Compound	Symmetry	System	Functional	Electron affinity χ [eV]
orthorhombic BeSiAsP	I212121	(011) facet, outermost layer a half layer of As, subsurface Be, from the bulk band edges	HSE06 hybrid DFT	3.66